Calculated properties

compound & symmetry & method & incompressibility [GPa] \\
\hline
hexagonal LaCoZn & P-62m & SevenNet-l3i5 (machine-learned potential) & 73 \\
tetragonal Hf2Zr2Ni3As8 & P-4m2 & PBEsol & 140 \\
orthorhombic Ir2Ni5Ga & Fmmm & PBEsol & 249 \\
trigonal CoCuIn3 & P3m1 & PBEsol & 102 \\